{"formula": "MoVSeTe3", "sg": "C2/m", "case": "sheet, 2 layers", "xc": "HSE06", "E_vac − EF [eV]": 5.0}
{"formula": "V8Ir", "sg": "I4/mmm", "case": "(100) surface, 8.9 Å film", "xc": "PBEsol", "E_vac − EF [eV]": 4.1}
{"formula": "Fe2AgS3", "sg": "P21/c", "case": "(010) surface, 9.2 Å film", "xc": "r2SCAN", "remark": "doubtful", "E_vac − EF [eV]": 5.4}
{"formula": "Cu₄Y₃Zn₂ (110)", "sg": "C2/m", "case": "t_film = 11.6 Å", "xc": "r2SCAN+rVV10", "E_vac − EF [eV]": 3.6}
{"formula": "Nb₂Ru₅Ta (100)", "sg": "Pbam", "case": "t_film = 8.1 Å", "xc": "r2SCAN", "E_vac − EF [eV]": 4.2}
{"formula": "Mg₂NiRhSb₂ (010)", "sg": "Ibam", "case": "t_film = 12.4 Å", "xc": "PBEsol", "E_vac − EF [eV]": 3.8}
{"formula": "Au3In3BiSb2", "sg": "P3m1", "case": "(11-20) surface, 9.3 Å film", "xc": "PBEsol", "E_vac − EF [eV]": 4.3}
{"formula": "AlAu₃Ga₂", "case": "(001)-oriented film, thickness ≈ 10 Å, indexed as {001} in the underlying tetragonal cell, Pt substituted for the outermost Au", "xc": "r2SCAN-L", "E_vac − EF [eV]": 4.5}